Simulation summary

According to r2SCAN, MoPd9Zn2 (space group P4/mmm) has an abs. cross section per particle volume (small sphere in water, 400–700 nm) of 11 μm²/μm³ and an abs. cross section per particle volume (small sphere in water, 700–1350 nm) of 2.9 μm²/μm³.
At the r2SCAN level, PdS3Y4 (space group Cmmm) shows an abs. cross section per particle volume (small sphere in water, 400–700 nm) of 28 μm²/μm³ and an abs. cross section per particle volume (small sphere in water, 700–1350 nm) of 11 μm²/μm³.
At the r2SCAN level, TaNbMoMn (space group F-43m) shows an abs. cross section per particle volume (small sphere in water, 400–700 nm) of 8.3 μm²/μm³ and an abs. cross section per particle volume (small sphere in water, 700–1350 nm) of 4.6 μm²/μm³.
According to r2SCAN, Au3In2Sb (space group Cmcm) has an abs. cross section per particle volume (small sphere in water, 400–700 nm) of 13 μm²/μm³ and an abs. cross section per particle volume (small sphere in water, 700–1350 nm) of 2.5 μm²/μm³.